formula  symmetry  case  functional  remark  average electron effective mass [m₀]
α-anhydrous magnesium sulfate  -  shear strain of +1.8% between the [010] and [100] directions  PBE+D3(BJ)  -  0.49
Sc5AlN6  P31m  lattice fixed to that of In5AlN6  PBEsol  -  1.59
SnGeS4  I-4  -  LDA  doubtful: it relaxed to a cell whose proportions differ from the given one's by over 8%  0.26
ZnGeTi2O6  R3  (0001) in-plane biaxial strain of -3%, no out-of-plane cell relaxation  PBE  doubtful  1.70
Li4TeSeO8  Amm2  under biaxial strain of -3% in the (001) plane  SCAN  -  0.70
thallium bismuth diselenide  R-3m  under 3 GPa  r²SCAN  doubtful: the gap is so narrow that the bands may be inverted  0.10
MgZnSe2  R-3m  -  vdW-DF-cx  -  0.22
Sr2HfPbO6  I4/m  -  PBE  -  0.39